Simulation summary

A Si atom (bonded to 3 O at 1.62 to 1.63 Å and 1 Si at 2.50 Å; 1.3 Å from the defect's centre; 4.0 Å into the amorphous SiO2 from the interface) at an O vacancy (charge 0; 3.0 Å into the amorphous SiO2 from the interface) in a stack of a-SiO2-coated a-InGaZnO4 was studied in HSE06 ΔSCF (remark: atoms' shifts narrowly missed their lab check; one small model of the interface; the frozen core made Si's shifts 12% too large in test molecules), where its Si 2p chemical shift from the average binding energy in the bulk-like region of the amorphous SiO2 in the absence of the defect equals -0.41 eV.

polar orthorhombic (Pca21) HfO2 with N on 1.56% of the anion sites and F on 1.56% of the anion sites (Hf32O62NF supercell, zero stress) was studied in DFT-r2SCAN (remark: not checked against measurements), where its orientationally averaged ε_∞ equals 4.72.